Calculated properties

We ran r2SCAN on Ca2Au2AsP (Cm) and found that its density is 7.339 g/cm³, its mean distance to the nearest neighbour is 2.680 Å, its mean distance from As to its 3 nearest neighbours is 2.543 Å and its mean distance from P to its 3 nearest neighbours is 2.411 Å.
We ran PET-MAD-S 1.6 (machine-learned potential) on MoN2 (molybdenum dinitride) (P-6m2, #187) and found that its volume is 9.3 Å³ per atom.
When Ba2AgCuTe2F2 (P-4m2) is calculated with SevenNet-l3i5 (machine-learned potential) (remark: without LO-TO splitting), the highest zone-center phonon is 228 cm⁻¹.
We ran CAM-B3LYP on RbAuF6 (R-3m, #166) (remark: without LO-TO splitting) and found that its highest zone-center phonon is 648 cm⁻¹.
We ran PBEsol on Zn2PAt (I-42d) and found that its bulk modulus is 46 GPa.
When NaAlSeS (C2, #5) is calculated with LDA (remark: doubtful: it relaxed to a cell whose proportions differ from the given one's by over 8%), the longitudinal speed of sound in a polycrystal is 3.856 km/s, the transverse speed of sound in a polycrystal is 2.176 km/s and the elastic Debye temperature is 259.6 K.
We ran PBEsol on Y2Se3 (C2/m) (-3% biaxial strain in the (001) plane) and found that its energy relative to the unstrained cell is 14.97 meV/atom and its mean in-plane stress, positive in tension is -3.005 GPa.
We ran BEEF-vdW on TiRhCuSi2 (I-4m2) and found that its formation energy is -0.51 eV per atom.